harmonic transition-state theory on rev-vdW-DF2 predicts that the surface reaction cyclo[CH(SiCl3)CHCHCHCH]* → (C5H5)* + SiCl3* over the Ni/Si-terminated (111) plane of NiSi (remark: this method missed its lab check on barriers) has a log10(k1/s⁻¹), forward step, T = 200 °C of 0.4, a log10(k1/s⁻¹), forward step, T = 300 °C of 2.8, a log10(k1/s⁻¹), forward step, T = 400 °C of 4.4, a log10 kb (s⁻¹ per site, unit coverages) at 300 °C of -4.4 and a log10 of the reactive uptake coefficient per gas-surface collision at T = 300 °C of -0.4.

scalar-relativistic LDA predicts that a pair of neutral As and Mo atoms in vacuum (pair energy minus the sum of the isolated-atom energies, lowest state found) (remark: not checked against measurements) has an interaction energy at a separation of 1.3 Å of 40.69 eV, an interaction energy at a separation of 1.4 Å of 24.49 eV, an interaction energy at a separation of 1.5 Å of 13.73 eV, an interaction energy at a separation of 1.6 Å of 6.639 eV, an interaction energy at a separation of 1.8 Å of -0.889 eV and an interaction energy at a separation of 2 Å of -3.632 eV.